Simulation summary

DFT (r2SCAN) run on ordered InAl₀.₅Ga₀.₅O₃ (R3, No. 146) (remark: doubtful: it includes the strain energy of another functional's geometry) finished: E_mix (ref. InAlO₃ and InGaO₃, both R32) = -1.373 meV/atom